Calculated properties

With r²SCAN, we obtain for iron monoaluminide in Pm-3m, #221 (in shear on (112) along [-1-11], other stresses relaxed) (remark: a lower, probably false magnetic state was set aside; run without spin, though a magnetic state lies lower at the highest stress; past the first instability in r2SCAN) a length of the most stretched Fe–Fe bond at 10.5% shear strain of 3.022 Å, a length of the most stretched Fe–Fe bond at 14% shear strain of 3.086 Å, a length of the most stretched Fe–Fe bond at 17.5% shear strain of 3.150 Å, a length of the most stretched Fe–Fe bond at 21% shear strain of 3.213 Å, a length of the most stretched Fe–Fe bond at 24.5% shear strain of 3.276 Å and a length of the most stretched Fe–Fe bond at 25.6% shear strain of 3.295 Å.